Simulation summary

At the DD-RSH-CAM level, interstitial H in alpha-GeSe (space group Pnma) shows a distance between H and its nearest neighbor Ge in the +1 charge state of 1.52 Å and a distance between H and its nearest neighbor Ge in the -1 charge state of 1.75 Å.

At the DFT (r2SCAN) level, H on O's site in rutile GeO2 (space group P42/mnm) (remark: this charge state isn't settled) shows a distance between H and its nearest neighbor Ge in the 0 charge state of 1.63 Å and an off-centre displacement of the H atom at charge 0 of 0.29 Å.

According to DD-RSH-CAM, a substitutional H impurity in diamond-cubic germanium has a distance between H and its nearest neighbor Ge in the -3 charge state of 1.56 Å and an off-centre displacement of the H atom at charge -3 of 1.15 Å.